According to LDA on r2SCAN+rVV10 geometries, the short-circuited Mo(110)/Pca2_1-Hf0.5Zr0.5O2(001)/Mo(110) heterostructure (8 cation planes thick, ordered alloy, bcc Mo strained to fit the film, abrupt single-domain model, polarization counted from cubic fluorite, with 1/2 O removed and 1/2 N added for each outermost cation at its top interface, polarized toward the top interface) (remark: not checked against measurements; includes any change in the interface's reconstruction) has an energy change from the stoichiometric interface (relative to O2 and N2 at 0 K, uncorrected) of 1.91 eV per O replaced.